First-principles data

Formula  Symmetry  System  Theory  Remark  Result
MgZn5O6  C2  -  HSE06  -  heat of formation -1.73 eV atom⁻¹
KBeAlTe3  C2/c  (001) surface  r2SCAN+rVV10  -  valence band maximum below the vacuum level 4.90 eV
Sc2HfIr  Cmcm  He_{i} defect  r2SCAN  in a cell of 16 atoms  interstitial helium binding energy -1.88 eV; relaxation volume of one He interstitial 7.1 Å³
TlAgMg3Te5  P1  neutral V_{Ag} defect  r2SCAN+rVV10  -  net magnetic moment of the vacancy supercell relative to the pristine supercell 0.00 μ_B
eulytine (Bi4Si3O12)  -  -  HSE06  -  heat of formation -2.04 eV atom⁻¹
Zr9Sn2C6Sb2  P2/m  -  r2SCAN  -  heat of formation -0.87 eV atom⁻¹
BiAl2O3F3  Pnma  -  r2SCAN+D4  -  computed energy band gap 3.08 eV
CaYZn4  Imm2  -  r2SCAN  -  mean formation energy of a set of vacancies 1.43 eV
MgZnTeSe  R3m  -  HSE06  -  heat of formation -1.01 eV atom⁻¹
Ti3N2  C2/m  -  r2SCAN  -  heat of formation -1.68 eV atom⁻¹
ZrTaBC  Cmcm  (111) surface, slab: large  the study of adsorption in BEEF-vdW (on RPBE's structures)  -  BEEF-vdW ensemble standard deviation of the CO adsorption energy 0.32 eV
Cu2ThTi2O7  C2/m  V_{Cu} defect  the study of a defect (r2SCAN, against HSE06's band edges)  -  ΔH_f of the defect at E_F = E_VBM + E_g/2 in its most favorable growth limit 0.23 eV